compound, system, theory, remark, smallest-magnitude principal value of the ²⁹Si hyperfine tensor [MHz], ²⁹Si principal hyperfine coupling constant (intermediate in magnitude) [MHz], ²⁹Si HF tensor principal value A_ii (largest in magnitude) [MHz]
rutile GeO2, "Ga_Ge–Si_Ge pair, charge +1, spin 1, about Cs symmetry, nucleus: Si with 6 O at 1.73 to 1.85 Å, part of the defect, 4.62 Å from the atom with the most spin", HSE, the isotropic part lacks core polarization, 9.37, 10.2, 10.4